Simulation summary

stibnite Sb2S3 (Pnma)
functional: HSE06 + spin-orbit coupling
intrinsic Seebeck coefficient along the c axis at 900 K: 32 μV K⁻¹

Ba2Mg2Sb3 (C2/m)
functional: r2SCAN + spin-orbit coupling
remark: The undoped crystal's own electrons and holes change the coefficient by 10 μV/K or more up to 10¹⁸ per cm³ at 600 K and up to 10¹⁹ at 900 K, and the second set's often at heavier doping and lower temperature too. Those values hang on the gap, and on giving electrons and holes the same relaxation time. r2SCAN usually makes a gap too narrow. HSE06 gives these bands a gap of 0.68 eV
thermopower S at 900 K (undoped, direction of third-highest electrical conductivity): -2 μV K⁻¹

BiSr3As (Pmmn)
functional: HSE06 + spin-orbit coupling
intrinsic Sbb(600 K): -35 μV K⁻¹
intrinsic Sbb(900 K): 10 μV K⁻¹

Al5P3Se3 (Pmm2)
functional: r2SCAN + spin-orbit coupling
Sa (undoped, 900 K): 16 μV K⁻¹

BiSbTe2S (R3m)
functional: r2SCAN + spin-orbit coupling
remark: The undoped crystal's own electrons and holes change the coefficient by 10 μV/K or more up to 10¹⁸ per cm³ at 300 K, up to 10¹⁹ at 600 K and up to 10²⁰ at 900 K, and the second set's often at heavier doping and lower temperature too. Those values hang on the gap, and on giving electrons and holes the same relaxation time. r2SCAN usually makes a gap too narrow. HSE06 gives these bands a gap of 0.05 eV
Sa (undoped, 900 K): -44 μV K⁻¹

antifluorite magnesium plumbide
functional: HSE06 + spin-orbit coupling
S (undoped, 300 K): -45 μV K⁻¹
S (undoped, 600 K): -66 μV K⁻¹
S (undoped, 900 K): -77 μV K⁻¹

Pd2As (Cmc2_1)
functional: HSE06 + spin-orbit coupling
intrinsic Seebeck coefficient along the c axis at room temperature: -7 μV K⁻¹
intrinsic Seebeck coefficient along the c axis at 600 K: -7 μV K⁻¹
intrinsic Seebeck coefficient along the c axis at 900 K: -3 μV K⁻¹

ZrS2 (zirconium disulfide) (P6_3mc)
functional: r2SCAN + spin-orbit coupling
remark: The undoped crystal's own electrons and holes change the coefficient by 10 μV/K or more up to 10¹⁸ per cm³ at 900 K, and the second set's often at heavier doping and lower temperature too. Those values hang on the gap, and on giving electrons and holes the same relaxation time. r2SCAN usually makes a gap too narrow. HSE06 gives these bands a gap of 1.77 eV
S (undoped, 600 K): -126 μV K⁻¹

SnAs4Se7 (P-3m1)
functional: r2SCAN + spin-orbit coupling
remark: The undoped crystal's own electrons and holes change the coefficient by 10 μV/K or more up to 10¹⁸ per cm³ at 300 K, up to 10¹⁹ at 600 K and up to 10²⁰ at 900 K, and the second set's often at heavier doping and lower temperature too. Those values, of which some even have their sign reversed, hang on the gap, and on giving electrons and holes the same relaxation time. r2SCAN usually makes a gap too narrow. HSE06 gives these bands a gap of 0.42 eV
intrinsic Seebeck coefficient along the c axis at room temperature: 250 μV K⁻¹
intrinsic Seebeck coefficient along the c axis at 600 K: 425 μV K⁻¹
intrinsic Seebeck coefficient along the c axis at 900 K: 261 μV K⁻¹

As2Se2S (C2/m)
functional: HSE06 + spin-orbit coupling
thermopower S at 600 K (undoped, direction of third-highest electrical conductivity): 72 μV K⁻¹
thermopower S at 900 K (undoped, direction of third-highest electrical conductivity): 112 μV K⁻¹

Bi2Sr2Ba2S (I4/mmm)
functional: HSE06 + spin-orbit coupling
Sa (undoped, 300 K): -217 μV K⁻¹
Sa (undoped, 600 K): -96 μV K⁻¹
Sa (undoped, 900 K): -75 μV K⁻¹
intrinsic Seebeck coefficient along the c axis at 900 K: 146 μV K⁻¹

Sn4SrTe5 (Immm)
functional: HSE06 + spin-orbit coupling
intrinsic Sbb(600 K): -19 μV K⁻¹
intrinsic Sbb(900 K): -29 μV K⁻¹

Sr2CaAsN (Imma)
functional: HSE06 + spin-orbit coupling
Sa (undoped, 600 K): -228 μV K⁻¹
Sa (undoped, 900 K): -210 μV K⁻¹
intrinsic Sbb(600 K): -108 μV K⁻¹
intrinsic Sbb(900 K): -106 μV K⁻¹
intrinsic Seebeck coefficient along the c axis at 600 K: -557 μV K⁻¹
intrinsic Seebeck coefficient along the c axis at 900 K: -350 μV K⁻¹

BaYAuTe2Se (Cmcm)
functional: HSE06 + spin-orbit coupling
Sa (undoped, 900 K): -8 μV K⁻¹

TiFeCoGa (F-43m)
functional: HSE06 + spin-orbit coupling
S (undoped, 600 K): 335 μV K⁻¹
S (undoped, 900 K): 259 μV K⁻¹

Mg2Sr2As3 (C2/m)
functional: HSE06 + spin-orbit coupling
thermopower S at 900 K (undoped, direction of third-highest electrical conductivity): 17 μV K⁻¹